{"formula": "A15 NiV3", "case": "Sb_Ni, 25% Sb doping", "xc": "DFT-HSE06", "DOS within ~0.4 eV of E_F [states/eV per atom]": 0.876}
{"formula": "tetragonal FeCaO2", "sg": "P4/mmm, no. 123", "xc": "rSCAN", "remark": "doubtful: the run may have ended in a false, metastable or unconverged electronic or spin state", "DOS within ~0.4 eV of E_F [states/eV per atom]": 0.611, "spin polarisation in the vicinity of the Fermi level [%]": -99.99}
{"formula": "CdZnS2", "sg": "Pmn21", "case": "(110) surface, 13.7 Å film", "xc": "DFT-r2SCAN", "surface energy [J m-2]": 0.41}
{"formula": "trigonal NiMnSe2", "sg": "P-3m1, no. 164", "case": "Ar_i^{0}, 36 atoms/cell", "xc": "DFT-PBEsol", "DOS within ~0.4 eV of E_F [states/eV per atom]": 0.656, "spin polarisation in the vicinity of the Fermi level [%]": 1.20, "total magnetic moment per cell [μ_B]": 24.62, "maximum atom-resolved spin moment [μ_B]": 3.457}
{"formula": "Mg2Sc3MnS8", "sg": "R-3m", "case": "neutral Cu interstitial, 28-atom cell", "xc": "PBEsol+DMFT", "largest screened d-shell local moment in the paramagnetic phase [μ_B]": 4.261, "maximum instantaneous local moment of a d shell [μ_B]": 4.337}
{"formula": "orthorhombic AgNi4La2Ge3", "sg": "C222, no. 21", "case": "As_Ge (4-fold site), substituted fraction x = 1/9", "xc": "DFT-r2SCAN", "DOS within ~0.4 eV of E_F [states/eV per atom]": 0.646}
{"formula": "monoclinic Y4SbAsSe2", "sg": "P2/m, no. 10", "xc": "r2SCAN+SOC", "DOS within ~0.4 eV of E_F [states/eV per atom]": 0.357}
{"formula": "BeCdSi2P4", "sg": "I-4", "xc": "DFT-HSE06", "calculated E_gap [eV]": 2.06}
{"formula": "tetragonal NiNb", "sg": "P4/mmm, no. 123", "case": "(110) facet, 9.6 Å slab", "xc": "DFT-PBEsol", "surface energy [J m-2]": 2.50}
{"formula": "tetragonal Pt2Co", "sg": "I4/mmm, no. 139", "xc": "DFT-r2SCAN", "DOS within ~0.2 eV of E_F [states/eV per atom]": 0.667, "average electron speed at the Fermi level [10⁵ m/s]": 5.480, "spin polarisation in the vicinity of the Fermi level [%]": -48.89, "maximum atom-resolved spin moment [μ_B]": 2.243}
{"formula": "galena (lead monosulfide)", "case": "Sb_S, 12.5% Sb doping", "xc": "rVV10", "remark": "doubtful", "total magnetic moment per cell [μ_B]": 0.108, "maximum atom-resolved spin moment [μ_B]": 0.029}
{"formula": "Hf7C3", "sg": "R-3m", "case": "neutral C vacancy (site 2 of 2), 30-atom cell, Hf-rich", "xc": "r2SCAN+SOC", "remark": "doubtful: it includes the strain energy of another functional's geometry", "energy of formation [eV]": 0.43}
{"formula": "MgAu6Ag", "sg": "P-6m2", "case": "Cd substituting for Au (site 2 of 2), 1 in 18", "xc": "MS2", "remark": "doubtful: it includes the strain energy of another functional's geometry", "substitution energy E_sub [eV]": -0.10}
{"formula": "cubic AlLa3O", "sg": "Pm-3m, no. 221", "case": "Al_La^{0}, 40 atoms/cell", "xc": "BEEF-vdW", "DOS within ~0.4 eV of E_F [states/eV per atom]": 0.822}
{"formula": "monoclinic Co7Ge3", "sg": "C2/m, no. 12", "xc": "DFT-PBEsol", "remark": "without LO-TO splitting", "highest-frequency Γ mode without LO–TO splitting [cm-1]": 320}
{"formula": "monoclinic Nb3Ti2N5", "sg": "C2/m, no. 12", "case": "(001) facet, 19.4 Å slab", "xc": "DFT-HSE06", "calculated E_gap [eV]": 0.00}
{"formula": "monoclinic Nb2S", "sg": "C2/m, no. 12", "xc": "DFT-HSE06", "DOS within ~0.4 eV of E_F [states/eV per atom]": 0.437}
{"formula": "monoclinic Ag4AuPd", "sg": "C2/m, no. 12", "case": "(100) facet, 8.5 Å slab", "xc": "DFT-HSE06", "calculated E_gap [eV]": 0.00}
{"formula": "tetragonal Fe4ZrSi2", "sg": "P42/mnm, no. 136", "case": "(001) facet, 9.2 Å slab", "xc": "DFT-r2SCAN", "surface energy [J m-2]": 2.28}
{"formula": "zinc blende boron monophosphide", "case": "In_B, substituted fraction x = 1/27", "xc": "DFT-HSE06", "calculated largest spacing between adjacent energy levels near the Fermi level [eV]": 1.647, "calculated HOMO-LUMO energy gap ΔE_HL [eV]": 1.647, "lab value": "undoped BP (F-43m): band gap 2.1 eV (indirect)"}
{"formula": "monoclinic Mo4WNb2Ta", "sg": "P2/m, no. 10", "xc": "DFT-PBEsol", "longitudinal acoustic velocity (polycrystalline average) [km/s]": 5.697, "polycrystalline shear wave velocity [km/s]": 2.940, "θ_D from the mean sound velocity [K]": 388.1}
{"formula": "Ga2PtLa", "case": "slab model of the (001) surface, ca. 9 Å thick, in the ordered crystal's own setting, outermost Ga sites occupied by Sn", "xc": "optB88-vdW", "DOS within ~0.2 eV of E_F [states/eV per atom]": 0.737}
{"formula": "CsTlO2", "sg": "R-3m", "xc": "DFT-r2SCAN", "V/N [A^3/atom]": 18.4}
{"formula": "tetragonal GaZn4Ca5", "sg": "P4/mmm, no. 123", "case": "(101) facet, 14.2 Å slab", "xc": "vdW-DF", "calculated E_gap [eV]": 0.00}